Simulation summary

| Crystal | Symmetry | Case | Functional | Remark | Result |
|---|---|---|---|---|---|
| CrInO3 | Pnma, No. 62 | (001) surface plane, film 5.2 angstroms in thickness | LDA+U | not the ground state | ionization potential 5.6 eV |
| AuS2Tl | P4/mbm, No. 127 | (100) surface plane, film 14.8 angstroms in thickness | r2SCAN+SOC | - | ionization potential 5.3 eV |
| NbRu5Si4 | P4/mmm | - | PET-OMAD-S (machine-learned potential) | - | bulk modulus 243 GPa |
| MoSn2 | I4/mcm, No. 140 | neutral missing Mo atom (V(Mo)), calculated in a cell of 24 atoms | DFT (r2SCAN) | - | mean outward shift of the defect site's first shell of neighbours -0.004 Å; largest shift of a host atom 0.105 Å |
| MgIn2As2 | - | (10-10) film, about 10 Å thick (on the ordered crystal's own axes), with Ga for the outermost In | HSE03 | doubtful | density of states within about 0.2 eV of the Fermi level 0.500 states/eV per atom |
| In3Al3P5As | P1 | neutral As-on-In antisite (site 1 of 3), 24-atom cell, from the pure elements | MS-B86bl | doubtful: it includes the strain energy of another functional's geometry | defect formation energy 1.9 eV |
| La5PtZn4 | P4/mmm, No. 123 | (110) surface plane, film 5.2 angstroms in thickness | HSE03 | - | work function 2.7 eV |
| Ba3Nb2O9Sr | P-3m1, No. 164 | As at the O position (As(O)) (6-fold site), 1 out of 18 | DFT (r2SCAN) | - | substitution energy 6.5 eV |
| Ag2Cu7 | R-3, No. 148 | (11-20) surface plane, film 6.8 angstroms in thickness | DFT (r2SCAN) | - | theoretical band gap 0.0 eV |
| 1T-HfSe2 | P-3m1 | sheet, 2 layers | DFT (LDA) | - | mean electron mass 0.32 electron masses |
| BiBr6CsSr | P312, No. 149 | - | optB88-vdW | - | mean electron mass 1.12 electron masses |
| Cd2S2TeZn | Imm2, No. 44 | (010) surface plane, film 6.3 angstroms in thickness | hybrid DFT (HSE06) | - | surface energy 0.4 J/m² |
| HgO2Sr | R-3m, No. 166 | neutral missing Sr atom (V(Sr)), 28-atom host supercell, chemical potentials taken from the elemental phases | DFT (r2SCAN) | doubtful: it includes the strain energy of another functional's geometry | defect formation energy 10.3 eV |
| Se5TeY5 | C2/m, No. 12 | (010) surface plane, film 8.6 angstroms in thickness | DFT (LDA) | doubtful: it includes the strain energy of another functional's geometry | surface energy 0.6 J/m² |
| Cu4GaTe5 | R3m | - | MVS | - | theoretical band gap 0.0 eV |
| Ni2AuIn2 | P3m1 | - | hybrid DFT (HSE06) | - | density of states within about 0.4 eV of the Fermi level 0.391 states/eV per atom |